r²SCAN ΔSCF on r²SCAN+rVV10 geometries gives a surface F atom (bonded to Zr of the adsorbate; 0.7 Å above the adsorbate-free surface's top heavy atom) beside reacted ZrCp(NMe2)3 (split into C9H17FN2Zr (with F from the slab, with no bond to the surface) and C2H6N (on Si)) on α-cristobalite SiO2(101) with 4.9 F per nm² (coverage 0.61 per nm²) (remark: its lab check passed, but had no case like this; other products may be lower) a F 1s core-level binding energy (CLBE, from the surface's pre-adsorption vacuum level, aligned to one measured peak) of 689.80 eV.